According to rev-vdW-DF2 on r2SCAN+rVV10 geometries, one H2O molecule in SiO2 (amorphous, low density) (at the limiting aperture of a single model cell, centered 3.12 Å from the closest atom of the undeformed glass, with a nearest contact of 2.25 Å from diffusant H to network O) (remark: not checked against measurements; the glass is a bond-switching model; a lower path may be missing) has a barrier to permeation (highest point of the easiest path through the glass, relative to the free gas) of -0.24 eV and a barrier to diffusion (highest point of the easiest path through the glass, relative to the lowest site) of 0.22 eV.